First-principles data

Compound  System  Functional  Remark  O K-edge XANES onset shift (same atom, with defect minus without) [eV]  Defect-induced shift of the same atom's O K-edge absorption centroid [eV]
amorphous InGaZnO4 of low density (4.75 g/cm³)  O atom (of a hydroxyl; neighbours Ga at 1.93 Å (which has 4 O), Zn at 2.18 Å (4 O); H at 0.975 Å; 0.98 Å from the defect) at interstitial H (charge +1; as a hydroxyl; nearest metals Ga at 2.4 Å, Zn at 2.5 Å, Zn at 2.7 Å, Zn at 2.7 Å and Zn at 3.2 Å)  r²SCAN with half a core hole  such values missed their lab check; a learned potential made the glass  1.76  1.11